Computed values

Compound	Space group	Case	Method	Remark	Substitution energy [eV]
Na2AgSbBr6	No. 146	point defect I_Br (site 1 of 2), 1 in 24	r2SCAN	-	0.47
Sc3Cu2Al7	No. 12	point defect Sn_Al (6-fold site), 1 in 21	LDA	doubtful: it includes the strain energy of another functional's geometry	0.66
Rb2MnF4	No. 12	point defect Ni_Mn, 1 in 4	r2SCAN	-	1.87
Zr5Sn3Si	No. 193	point defect In_Sn, 1 in 12	PET-MAD-S 1.6 (machine-learned potential)	-	0.66
B2 VRu	-	point defect Mo_Ru, 1 in 16	PET-OMat-S (machine-learned potential)	-	-0.44
LaRhAgGa2	No. 67	point defect Li_Ag, 1 in 6	r²SCAN+SOC	doubtful: it includes the strain energy of another functional's geometry	0.07
wurtzite ZnS	-	point defect Cr_Zn, 1 in 18	r²SCAN+rVV10	doubtful: it includes the strain energy of another functional's geometry	1.18
A15 Zr3Au	Pm-3n	Pd substituting for Au, 1 in 8	r2SCAN	-	0.35
Ti2WMoSe8	No. 44	point defect Cd_Ti, 1 in 4	LDA	doubtful: it includes the strain energy of another functional's geometry	3.18
Cu3Au-type TiPt3	-	point defect Ge_Pt, 1 in 24	r2SCAN	-	2.14
NbVCo2	P4/mmm	Fe substituting for Co, 1 in 16	MACE-MPA-0 (machine-learned potential)	-	-0.03
Pd5Cu2Sb	No. 69	point defect Ga_Sb, 1 in 4	HSE06	-	-0.01
In2Ga6As5Sb3	P3m1	Ge substituting for As (site 3 of 5), 1 in 15	PBEsol	doubtful	0.70
Ni3GeS2Se2	No. 5	point defect Cu_Ni (site 2 of 2), 1 in 12	SevenNet-0 (machine-learned potential)	-	0.14
Si5C	No. 10	point defect Sb_Si (site 3 of 5), 1 in 20	PBEsol	-	0.76
HfPd6Ag	No. 123	point defect Li_Pd (next to 4 Ag and 8 Pd), 1 in 24	PET-OMat-S (machine-learned potential)	-	-0.68
Ru2B3	No. 194	point defect Se_B (6-fold site), 1 in 24	vdW-DF2	doubtful: it includes the strain energy of another functional's geometry	4.64
WPt6Ag	P4/mmm	Mg substituting for Ag, 1 in 4	MS-PBEl	doubtful: it includes the strain energy of another functional's geometry	-2.44
Cu3Au-type PtCu3	-	point defect Cd_Pt, 1 in 8	PET-MAD-S 1.6 (machine-learned potential)	-	1.10
NbIrCu4	No. 216	point defect Ru_Cu, 1 in 16	PBEsol	-	1.08
chalcopyrite AgGaSe2	No. 122	point defect Br_Se, 1 in 16	r2SCAN	-	1.08
Ni4GeSi	No. 99	point defect Fe_Ni (12-fold site), 1 in 16	r²SCAN+rVV10	doubtful: it includes the strain energy of another functional's geometry	1.36
YZnIn2	P4/mmm	La substituting for Y, 1 in 8	LDA	doubtful: it includes the strain energy of another functional's geometry	0.39
Ca3Mg7Ag4	No. 12	point defect Zn_Mg (site 4 of 4), 1 in 21	r2SCAN	-	-0.03